formula; system; theory; remark; isotropic ¹¹B hyperfine coupling constant [MHz]; ¹¹B anisotropic hyperfine constant b (A∥ = a + 2b) [MHz]
h-BN; carbon-for-nitrogen substitution (CN), at the measured lattice, charge 0, spin 1/2, about D3h symmetry, nucleus: B with 3 N at 1.44 to 1.46 Å, 2.9 Å from the atom with the most spin, mean of 3 alike; DFT-HSE06; in a test radical the isotropic part was over 25% off the all-electron value; -1.31; -0.52